Calculated properties

Calculations on SSeTe2Zn4 in C2/m with SevenNet-0 (machine-learned potential) yield a frequency of the lowest Γ-point optical mode (negative values denote imaginary frequencies) of -115.2 cm^-1.